Computed values

r2SCAN and r2SCAN+rVV10 gives Ca(NH3)2(BH4)2 (Pbcn, No. 60) a clamped-ion dielectric permittivity ε(∞) of 2.54, an ionic dielectric constant of 2.28, a n of 1.59, an optical anisotropy Δn of 0.019, a reflectance in the transparent region below the gap of 0.053 and a high-frequency polarizability α∞ of 12.6 Å³ per formula unit.
r2SCAN+SOC gives electrons as charge carriers in Rb3VO(CO3)(O2)2 (Cm, No. 8) (remark: The electrons are so heavy that they may hop rather than move in bands, which the calculation assumes) a S at carrier concentration 1e+18 cm⁻³ and T = 900 K of -778 μV/K, a S at carrier concentration 1e+19 cm⁻³ and T = 900 K of -580 μV/K, a S at carrier concentration 1e+20 cm⁻³ and T = 900 K of -381 μV/K and a S at carrier concentration 1e+21 cm⁻³ and T = 900 K of -176 μV/K.
r2SCAN meta-GGA predicts that Na6ZnS4 (P63mc) has a barrier height for polarisation switching, upper bound of 60.4 meV per atom, a potential-well depth of the polar phase (upper limit) of 60.4 meV per atom, an upper limit on the intrinsic ferroelectric switching field Esw of 164 MV/cm and a nonpolar reference energy per atom above the polar state of 60.4 meV per atom.
r2SCAN+rVV10 predicts that ordered Cd0.5Zn0.5Se (P-4m2, No. 115) has an isochoric specific heat capacity (298 K) of 0.284 J/(g K).
r2SCAN+SOC predicts that holes in LaO(NO3) (Pcca) has a S at carrier concentration 1e+18 cm⁻³ and T = 600 K of 771 μV/K, a S at carrier concentration 1e+19 cm⁻³ and T = 600 K of 573 μV/K, a S at carrier concentration 1e+20 cm⁻³ and T = 600 K of 376 μV/K and a S at carrier concentration 1e+21 cm⁻³ and T = 600 K of 186 μV/K.
r2SCAN meta-GGA gives Sr3V2H2O5 (Immm, No. 71) (absolute temperature 300 K) a median heat-carrier MFP of 44 nm, a median group velocity of heat-carrying phonons of 3.7 km s⁻¹ and a median phonon scattering time for heat-carrying modes of 13 ps.
r2SCAN+rVV10 predicts that ordered Hg0.5Cd0.5Se (P3m1, No. 156) has a phonon free energy at 50 K of 18 meV per atom, a phonon free energy at 100 K of 9 meV per atom, a phonon free energy at 200 K of -23 meV per atom, a phonon free energy at 298 K of -67 meV per atom, a phonon free energy at 600 K of -245 meV per atom and a phonon free energy at 1000 K of -541 meV per atom.
r2SCAN+rVV10 gives the indium selenide In4Se3 (Pnnm, No. 58) a mean on-site interatomic force constant (IFC) for In of 87 N/m and a mean on-site interatomic force constant (IFC) for Se of 85 N/m.
HSE06+SOC gives electrons as charge carriers in YVO2(SeO3)2 (Aem2, No. 39) a S at carrier concentration 1e+18 cm⁻³ and T = 900 K of -768 μV/K, a S at carrier concentration 1e+19 cm⁻³ and T = 900 K of -570 μV/K, a S at carrier concentration 1e+20 cm⁻³ and T = 900 K of -370 μV/K and a S at carrier concentration 1e+21 cm⁻³ and T = 900 K of -164 μV/K.
r2SCAN meta-GGA predicts that the sodium lutetium sulfide NaLuS2 (R-3m, No. 166) (absolute temperature 300 K) has a cutoff frequency for 50% of the phonon heat transport of 67 cm-1 and a cutoff frequency for 90% of the phonon heat transport of 140 cm-1.
r2SCAN meta-GGA predicts that SrBi2Nb2O9 (Cmc21) has a percentage lattice strain Δa/a at 1% volume dilatation of 0.41, a percent change in lattice parameter b per 1% change in volume of 0.23 and a % change in c per 1% change in cell volume of 0.36.
r2SCAN meta-GGA gives the silver iridium fluoride AgIrF7 (Pnma, No. 62) (remark: has imaginary modes; may be too low, without LO-TO splitting) a highest phonon frequency ω_max of 711 cm-1.
r2SCAN meta-GGA predicts that yavapaiite-type BaGe(PO4)2 (C2/m, No. 12) (absolute temperature 600 K) has a 50% thermal conductivity accumulation frequency at 100 nm grain size of 122 cm-1 and a 90% thermal conductivity accumulation frequency at 100 nm grain size of 450 cm-1.
r2SCAN+U predicts that the barium yttrium iron oxide Ba2YFeO6 (Fm-3m, No. 225) has a phonon free energy at 50 K of 55 meV per atom, a phonon free energy at 100 K of 53 meV per atom, a phonon free energy at 200 K of 42 meV per atom, a phonon free energy at 298 K of 22 meV per atom, a phonon free energy at 600 K of -76 meV per atom and a phonon free energy at 1000 K of -264 meV per atom.
r2SCAN+SOC predicts that holes in Nd2O2S (P-3m1) has a peak τ-scaled power factor σS²/τ at 300 K under the constraint abs(S) ≥ 100 μV K⁻¹ of 9.8 ×10¹⁰ W/(m K² s).
r2SCAN+rVV10 predicts that ordered CaSe0.75S0.25 (P4/mmm, No. 123) has a phonon free energy at 50 K of 31 meV per atom, a phonon free energy at 100 K of 27 meV per atom, a phonon free energy at 200 K of 9 meV per atom, a phonon free energy at 298 K of -20 meV per atom, a phonon free energy at 600 K of -151 meV per atom and a phonon free energy at 1000 K of -385 meV per atom.
r2SCAN meta-GGA gives the bismuth titanium niobium oxide BiTiNbO6 (P1, No. 1) a frequency of the most intense IR-active phonon of 531 cm-1, a maximum IR mode intensity of 1671 km/mol, a total intensity of the IR-active modes of 15592 km/mol and a max. polar LO freq. of 855 cm-1.
HSE06+SOC gives electrons in InNb3O9 (P21) a S at carrier concentration 1e+18 cm⁻³ and T = 300 K of -513 μV/K, a S at carrier concentration 1e+19 cm⁻³ and T = 300 K of -317 μV/K, a S at carrier concentration 1e+20 cm⁻³ and T = 300 K of -140 μV/K and a S at carrier concentration 1e+21 cm⁻³ and T = 300 K of -43 μV/K.
r2SCAN meta-GGA gives ordered CuIn0.5Ga0.5Se2 (I-42m, No. 121) an average volume per atom of 23.1 Å3/atom.
r2SCAN meta-GGA gives CuGeAsS (R3m) (at 300 K) a lattice thermal conductivity (κl) along [100] of 15 W m⁻¹ K⁻¹, a b-direction phonon thermal conductivity kph of 15 W m⁻¹ K⁻¹ and a κL along c of 13 W m⁻¹ K⁻¹.
r2SCAN meta-GGA gives SrErCuS3 (Cmcm) a conduction-band Fröhlich electron–phonon coupling constant of 1.68, a polaron binding energy for electrons of 53 meV, a polaron effective mass m*p (electron) of 0.85 m_e, a Fröhlich electron-phonon coupling parameter for holes of 2.00, a stabilisation energy of the hole polaron of 63 meV and an effective mass of the hole polaron of 1.2 m_e.
r2SCAN+U predicts that the nickel manganese platinum oxide Ni2MnPtO8 (P2/m, No. 10) (absolute temperature 300 K) has a size of cubic forces relative to harmonic forces in per cent for classical thermal motion of 14, a percent 4-phonon contribution to τ⁻¹ of heat-carrying phonons of 3 and a coherences' conductivity κC as a percentage of total lattice thermal conductivity of 2.
r2SCAN+rVV10 and r2SCAN predicts that the strontium yttrium copper telluride SrYCuTe3 (Cmcm, No. 63) has an average LO phonon energy of 19 meV.
r2SCAN+rVV10 gives ordered GeTe0.8Se0.2 (I4/mmm, No. 139) a DOS at EF with SOC of 0.008 per eV per atom.